DFT (PBEsol) run on L12 FePt₃, +1.6% (001) biaxial strain (remark: not the ground state; doubtful) finished: magnetocrystalline anisotropy (positive for an easy axis) = -0.274 meV/atom, magnetocrystalline anisotropy per volume (positive for an easy axis) = -3.025 MJ/m³, orbital moment of the most magnetic element = 0.073 μB; vs experiment: FePt3 (chemically disordered, Fm-3m): magnetic anisotropy constant 0.006 MJ/m³ (film, uniaxial Ku, disordered by ion irradiation)